* (100)-oriented orthorhombic Hf0.5Zr0.5O2 on amorphous Al2O3, O vacancy (charge -1; spin moment 1 μB; at the interface; nearest its centre are Al at 2.1 Å, Hf at 2.1 Å and Zr at 2.1 Å) in a stack: PBEsol on HSE06 geometries (remark: atoms' shifts narrowly missed their lab check; one small model of the interface; the alloy is an ordered stand-in) initial-state O 1s binding-energy shift caused by the defect (one atom 3.2 Å from the defect's centre) -0.13 eV, initial-state O 1s binding-energy shift caused by the defect (one atom 3.4 Å from the defect's centre, the lower in value of 2 sorts there) -0.42 eV, initial-state O 1s binding-energy shift caused by the defect (one atom 3.4 Å from the defect's centre, the higher in value of 2 sorts there) -0.26 eV, initial-state O 1s binding-energy shift caused by the defect (one atom 3.5 Å from the defect's centre) -0.19 eV
* bilayer of a-HfO2 on top of a-In3GaZn2O8, O vacancy with added NH (charge +2; 0.4 Å into the amorphous In3GaZn2O8 from the interface; nearest its centre are H at 1.7 Å, N at 1.7 Å and O at 1.9 Å) in a stack: PBEsol on HSE06 geometries (remark: atoms' shifts narrowly missed their lab check; one small model of the interface; includes a wider rearrangement of the stack; the passivant doesn't stay bonded at the defect; a lower structure may be missing) initial-state O 1s binding-energy shift caused by the defect (one atom 1.9 Å from the defect's centre) 1.27 eV, initial-state O 1s binding-energy shift caused by the defect (one atom 2.2 Å from the defect's centre) 0.45 eV, initial-state Zn 2p binding-energy shift caused by the defect (one atom 2.3 Å from the defect's centre) 0.41 eV, initial-state O 1s binding-energy shift caused by the defect (one atom 2.4 Å from the defect's centre) 0.23 eV, initial-state Hf 4f binding-energy shift caused by the defect (one atom 2.7 Å from the defect's centre) 0.14 eV, initial-state In 3d binding-energy shift caused by the defect (one atom 2.7 Å from the defect's centre) 0.26 eV
* a-Al2O3/β-Ga2O3(-201), O vacancy (charge 0; 1.9 Å into the amorphous Al2O3 from the interface; nearest its centre are Al at 1.7 Å, Al at 1.7 Å and Al at 2.0 Å) in a stack: PBEsol on HSE06 geometries (remark: atoms' shifts narrowly missed their lab check; one small model of the interface; the glass has partly ordered) initial-state O 1s binding-energy shift caused by the defect (one atom 2.9 Å from the defect's centre) 0.07 eV, initial-state O 1s binding-energy shift caused by the defect (one atom 3.0 Å from the defect's centre, the 3rd highest in value of 3 sorts there) -0.19 eV, initial-state O 1s binding-energy shift caused by the defect (mean over 2 atoms 3.0 Å from the defect's centre, the 2nd highest in value of 3 sorts there) -0.06 eV, initial-state O 1s binding-energy shift caused by the defect (one atom 3.0 Å from the defect's centre, the highest in value of 3 sorts there) 0.02 eV, initial-state O 1s binding-energy shift caused by the defect (one atom 3.2 Å from the defect's centre) -0.01 eV, initial-state O 1s binding-energy shift caused by the defect (one atom 3.3 Å from the defect's centre) 0.05 eV
* bilayer of a-SiO2 on top of a-InGaZnO4, interstitial O (charge -2; 4.4 Å into the amorphous InGaZnO4 from the interface; nearest its centre are O at 0.0 Å, Ga at 1.9 Å and Ga at 1.9 Å) in a stack: PBEsol on HSE06 geometries (remark: atoms' shifts narrowly missed their lab check; one small model of the interface; atoms move off their sites) initial-state O 1s binding-energy shift caused by the defect (one atom 3.4 Å from the defect's centre, the highest in value of 3 sorts there) -0.22 eV, initial-state Zn 2p binding-energy shift caused by the defect (one atom 3.5 Å from the defect's centre) -0.30 eV
* metal-insulator-metal stack (monoclinic HfO2(010), Mo(110) electrodes, O excess of 5.6 atoms/nm²), Ti on Hf's site (3.2 Å into the monoclinic HfO2(010) from the electrode's outer plane; nearest its centre are Ti at 0.0 Å, O at 1.9 Å and O at 1.9 Å) in a stack: PBEsol on r2SCAN geometries (remark: atoms' shifts narrowly missed their lab check; one small model of the interface) initial-state O 1s binding-energy shift caused by the defect (mean over 2 atoms 1.9 Å from the defect's centre) 0.15 eV, initial-state O 1s binding-energy shift caused by the defect (one atom 2.0 Å from the defect's centre) -0.03 eV, initial-state O 1s binding-energy shift caused by the defect (one atom 2.1 Å from the defect's centre, the lower in value of 2 sorts there) -0.09 eV, initial-state O 1s binding-energy shift caused by the defect (mean over 2 atoms 2.1 Å from the defect's centre, the higher in value of 2 sorts there) 0.01 eV, initial-state O 1s binding-energy shift caused by the defect (one atom 2.3 Å from the defect's centre) -0.14 eV, initial-state Hf 4f binding-energy shift caused by the defect (one atom 3.2 Å from the defect's centre) -0.09 eV
* SiO2 on 4H-SiC(11-20), N on C's site with added H (charge 0; 2.1 Å into the 4H-SiC from the interface; nearest its centre are H at 1.0 Å, N at 1.0 Å and Si at 1.9 Å) in a stack: PBEsol on HSE06 geometries (remark: atoms' shifts narrowly missed their lab check; one small model of the interface) initial-state O 1s binding-energy shift caused by the defect (one atom 2.7 Å from the defect's centre) 0.03 eV, initial-state Si 2p binding-energy shift caused by the defect (mean over 2 atoms 2.9 Å from the defect's centre) 0.03 eV, initial-state C 1s binding-energy shift caused by the defect (one atom 3.0 Å from the defect's centre) 0.03 eV, initial-state Si 2p binding-energy shift caused by the defect (one atom 3.1 Å from the defect's centre) 0.02 eV, initial-state C 1s binding-energy shift caused by the defect (one atom 3.1 Å from the defect's centre) 0.16 eV, initial-state C 1s binding-energy shift caused by the defect (mean over 2 atoms 3.4 Å from the defect's centre) -0.03 eV
* bilayer of a-ZrO2 on top of a-Al2O3, O vacancy (charge +2; 5.6 Å into the amorphous ZrO2 from the interface; nearest its centre are O at 1.7 Å, Zr at 2.5 Å and O at 2.6 Å) in a stack: PBEsol on HSE06 geometries (remark: atoms' shifts narrowly missed their lab check; one small model of the interface; includes a wider rearrangement of the stack) initial-state O 1s binding-energy shift caused by the defect (one atom 3.6 Å from the defect's centre) 0.08 eV, initial-state Zr 3d binding-energy shift caused by the defect (one atom 3.6 Å from the defect's centre) 0.12 eV, initial-state O 1s binding-energy shift caused by the defect (one atom 3.7 Å from the defect's centre) 0.11 eV
* bilayer of a-HfO2 on top of a-Al2O3, O vacancy with added H (charge +3; 1.2 Å into the amorphous HfO2 from the interface; nearest its centre are H at 0.0 Å, O at 1.0 Å and O at 1.8 Å) in a stack: PBEsol on HSE06 geometries (remark: atoms' shifts narrowly missed their lab check; one small model of the interface; includes a wider rearrangement of the stack; atoms move off their sites; the passivant doesn't stay bonded at the defect) initial-state O 1s binding-energy shift caused by the defect (one atom 2.7 Å from the defect's centre) 0.38 eV, initial-state Hf 4f binding-energy shift caused by the defect (one atom 2.7 Å from the defect's centre) 0.25 eV, initial-state O 1s binding-energy shift caused by the defect (one atom 2.8 Å from the defect's centre) 0.16 eV, initial-state Hf 4f binding-energy shift caused by the defect (one atom 2.8 Å from the defect's centre) 0.13 eV, initial-state Hf 4f binding-energy shift caused by the defect (one atom 2.9 Å from the defect's centre) 0.48 eV, initial-state O 1s binding-energy shift caused by the defect (one atom 3.5 Å from the defect's centre, the lower in value of 2 sorts there) -0.13 eV
* bilayer of a-Hf0.5Zr0.5O2 on top of a-SiO2, O vacancy (charge 0; 3.1 Å into the amorphous SiO2 from the interface; nearest its centre are Si at 1.4 Å, Si at 1.4 Å and O at 2.2 Å) in a stack: PBEsol on HSE06 geometries (remark: atoms' shifts narrowly missed their lab check; one small model of the interface) initial-state O 1s binding-energy shift caused by the defect (one atom 2.6 Å from the defect's centre, the highest in value of 3 sorts there) 0.13 eV, initial-state O 1s binding-energy shift caused by the defect (one atom 2.7 Å from the defect's centre) -0.05 eV, initial-state O 1s binding-energy shift caused by the defect (one atom 3.1 Å from the defect's centre) 0.06 eV, initial-state Si 2p binding-energy shift caused by the defect (one atom 3.2 Å from the defect's centre) 0.08 eV, initial-state Si 2p binding-energy shift caused by the defect (one atom 3.3 Å from the defect's centre) 0.01 eV, initial-state O 1s binding-energy shift caused by the defect (one atom 3.3 Å from the defect's centre, the lower in value of 2 sorts there) 0.09 eV
* layer of SiO2 on top of Si3N4, interstitial O (charge 0; 2.9 Å into the amorphous Si3N4 from the interface; nearest its centre are O at 0.0 Å, Si at 1.6 Å and Si at 1.6 Å) in a stack: PBEsol on HSE06 geometries (remark: atoms' shifts narrowly missed their lab check; one small model of the interface; atoms move off their sites) initial-state O 1s binding-energy shift caused by the defect (one atom 3.4 Å from the defect's centre) 0.03 eV, initial-state Si 2p binding-energy shift caused by the defect (one atom 3.4 Å from the defect's centre) 0.03 eV, initial-state Si 2p binding-energy shift caused by the defect (one atom 3.5 Å from the defect's centre) 0.04 eV
* a-SiO2/β-Ga2O3(-201), interstitial H (charge -1; 1.1 Å into the β-Ga2O3 from the interface; nearest its centre are H at 0.0 Å, Ga at 1.6 Å and Ga at 2.1 Å) in a stack: PBEsol on HSE06 geometries (remark: atoms' shifts narrowly missed their lab check; one small model of the interface; includes a wider rearrangement of the stack; a lower structure may be missing) initial-state O 1s binding-energy shift caused by the defect (one atom 2.8 Å from the defect's centre, the 3rd highest in value of 3 sorts there) -0.69 eV, initial-state O 1s binding-energy shift caused by the defect (one atom 2.8 Å from the defect's centre, the 2nd highest in value of 3 sorts there) -0.60 eV, initial-state O 1s binding-energy shift caused by the defect (one atom 2.8 Å from the defect's centre, the highest in value of 3 sorts there) -0.20 eV, initial-state O 1s binding-energy shift caused by the defect (mean over 2 atoms 2.9 Å from the defect's centre) -0.15 eV, initial-state O 1s binding-energy shift caused by the defect (one atom 3.0 Å from the defect's centre) -0.10 eV, initial-state O 1s binding-energy shift caused by the defect (one atom 3.1 Å from the defect's centre) -1.69 eV
* Al2O3 layer on the (001) surface of silicon, O vacancy (charge +2; 6.7 Å into the amorphous Al2O3 from the interface; nearest its centre are Al at 2.2 Å, O at 2.3 Å and O at 2.5 Å) in a stack: PBEsol on HSE06 geometries (remark: atoms' shifts narrowly missed their lab check; one small model of the interface; includes a wider rearrangement of the stack; atoms move off their sites) initial-state O 1s binding-energy shift caused by the defect (one atom 3.1 Å from the defect's centre, the higher in value of 2 sorts there) 0.70 eV, initial-state Al 2p binding-energy shift caused by the defect (one atom 3.1 Å from the defect's centre) 0.94 eV, initial-state Al 2p binding-energy shift caused by the defect (one atom 3.2 Å from the defect's centre) 1.24 eV, initial-state Al 2p binding-energy shift caused by the defect (mean over 2 atoms 3.4 Å from the defect's centre) 0.49 eV
* Al2O3 on Al0.25Ga0.75N(0001), O vacancy (charge +2; 2.7 Å into the amorphous Al2O3 from the interface at the Ga face (0001) of Al0.25Ga0.75N; nearest its centre are O at 1.5 Å, Al at 1.7 Å and Al at 1.9 Å) in a stack: PBEsol on HSE06 geometries (remark: atoms' shifts narrowly missed their lab check; one small model of the interface; the glass has partly ordered) initial-state O 1s binding-energy shift caused by the defect (one atom 2.4 Å from the defect's centre) 0.80 eV, initial-state Al 2p binding-energy shift caused by the defect (one atom 2.5 Å from the defect's centre) 0.44 eV, initial-state O 1s binding-energy shift caused by the defect (one atom 2.6 Å from the defect's centre) 0.93 eV, initial-state O 1s binding-energy shift caused by the defect (one atom 2.7 Å from the defect's centre) 0.77 eV, initial-state O 1s binding-energy shift caused by the defect (one atom 2.8 Å from the defect's centre) 0.69 eV, initial-state O 1s binding-energy shift caused by the defect (one atom 3.0 Å from the defect's centre) 0.63 eV
* monolayer MoS2 capped with amorphous HfO2, O dangling bond (backed by three Hf) (charge +1; 1.5 Å into the amorphous HfO2 from the interface; nearest its centre are O at 0.0 Å, O at 1.5 Å and Hf at 2.2 Å) in a stack: PBEsol on HSE06+D3(BJ) geometries (remark: atoms' shifts narrowly missed their lab check; one small model of the interface; the defect has rebonded away from its first site) initial-state O 1s binding-energy shift caused by the defect (one atom 2.9 Å from the defect's centre, the higher in value of 2 sorts there) 0.45 eV, initial-state Hf 4f binding-energy shift caused by the defect (one atom 3.0 Å from the defect's centre) 0.37 eV, initial-state S 2p binding-energy shift caused by the defect (one atom 3.1 Å from the defect's centre) -0.03 eV, initial-state O 1s binding-energy shift caused by the defect (one atom 3.1 Å from the defect's centre) 0.58 eV, initial-state O 1s binding-energy shift caused by the defect (one atom 3.2 Å from the defect's centre) 0.34 eV, initial-state Hf 4f binding-energy shift caused by the defect (one atom 3.4 Å from the defect's centre) 0.51 eV
* Al2SiO5 on GaN(0001), Ga dangling bond (backed by three N) with added Cl (charge 0; 0.1 Å into the GaN from the interface at the Ga face (0001) of GaN; nearest its centre are Cl at 1.1 Å, Ga at 1.1 Å and N at 2.2 Å) in a stack: PBEsol on HSE06 geometries (remark: atoms' shifts narrowly missed their lab check; one small model of the interface; includes a wider rearrangement of the stack) initial-state O 1s binding-energy shift caused by the defect (one atom 3.6 Å from the defect's centre) 0.76 eV, initial-state O 1s binding-energy shift caused by the defect (one atom 3.7 Å from the defect's centre) 1.82 eV, initial-state Ga 2p binding-energy shift caused by the defect (one atom 3.8 Å from the defect's centre) 0.07 eV, initial-state Ga 2p binding-energy shift caused by the defect (one atom 4.0 Å from the defect's centre) 0.16 eV, initial-state N 1s binding-energy shift caused by the defect (one atom 4.1 Å from the defect's centre) 0.14 eV, initial-state Ga 2p binding-energy shift caused by the defect (one atom 4.1 Å from the defect's centre) 0.19 eV
* film of HfO2 on SiO2-covered Si(001), O vacancy (charge +2; 3.5 Å into the amorphous HfO2 from the SiO2/HfO2 interface nearest the channel's upper face; nearest its centre are O at 0.3 Å, Hf at 2.1 Å and Hf at 2.2 Å) in a stack: PBEsol on HSE06 geometries (remark: atoms' shifts narrowly missed their lab check; one small model of the interface; atoms move off their sites; the defect has rebonded away from its first site) initial-state O 1s binding-energy shift caused by the defect (one atom 0.3 Å from the defect's centre) 0.71 eV, initial-state Hf 4f binding-energy shift caused by the defect (one atom 2.1 Å from the defect's centre) 0.28 eV, initial-state Hf 4f binding-energy shift caused by the defect (one atom 2.2 Å from the defect's centre) 0.28 eV, initial-state Hf 4f binding-energy shift caused by the defect (one atom 2.3 Å from the defect's centre) 0.81 eV, initial-state O 1s binding-energy shift caused by the defect (one atom 2.6 Å from the defect's centre) 0.10 eV, initial-state O 1s binding-energy shift caused by the defect (one atom 2.7 Å from the defect's centre) 0.09 eV